Simulation summary

Crystal, Space group, Method, Elastic shear modulus [GPa], Young's modulus [GPa], measured
SiPN₃, Cc, DFT (PBE), 106.3, 254, -
SrNi₄Si₂, I4/mcm, DFT (r2SCAN), 41.4, 113, -
orthorhombic CrN, Pmmn, DFT (PBE), 153, 381, CrN (Fm-3m): Young's modulus = 400 GPa (298 K)
NdIrSi₃, I4mm, DFT (PBE), 64, 165, -